Simulation summary

Zn5HgTe6 (No. 146), neutral Zn monovacancy (site 1 of 3), 24-atom cell; r2SCAN+D3(BJ); calculated maximum gap around the Fermi energy: 1.315 eV; calculated energy separation between the highest filled and lowest empty states: 0.000 eV
ordered Ga0.375Al0.625As (No. 6); r2SCAN; calculated maximum gap around the Fermi energy: 1.780 eV; calculated energy separation between the highest filled and lowest empty states: 1.780 eV